First-principles data

1. In2AlGaP2As2 (Fmm2), Sn substituting for Al, 1 in 4: AM05 calculated widest band gap in the vicinity of the Fermi level 0.448 eV, calculated energy separation between the highest filled and lowest empty states 0.000 eV
2. InGaMgO<sub>4</sub> (indium gallium magnesium oxide) (R3m, no. 160), neutral oxygen interstitial, vs. pure elements, 28 atoms/cell: SevenNet-l3i5+D3(BJ) (machine-learned potential) energy of formation 1.82 eV
3. TiAu4 (C2/m), Cu substituting for Au, 1 in 24: DFT-PBEsol substitution energy 0.20 eV
4. Ag<sub>2</sub>SnTe<sub>3</sub> (silver tin telluride) (Imm2, no. 44), (100) facet, 4.6-Å-thick slab: DFT-PBEsol conduction band minimum below the vacuum level 4.19 eV
5. Li<sub>3</sub>AlGa<sub>2</sub>O<sub>6</sub> (lithium aluminum gallium oxide) (C2/m, no. 12): revPBE volume 9.1 Å³/atom
6. Ge1 Si1 W1 (Cmmm, no. 65), silicon-site arsenic, sublattice concentration 1/12: DFT (LDA) average DOS within approximately ±0.4 eV of the Fermi level 0.216 states/eV per atom
7. GaAlInP2As (Cm): DFT-r2SCAN calculated density 4.216 g/cm³, mean nearest-neighbor separation 2.414 Å, a-axis lattice constant 17.51 Å, length of lattice vector b 4.008 Å, c 8.037 Å, angle between the a and c axes of the conventional cell 103.3 °
8. Rh-Co compound RhCo (P-6m2, no. 187), (11-20) facet, 7.9-Å-thick slab: DFT-PBEsol WF 4.53 eV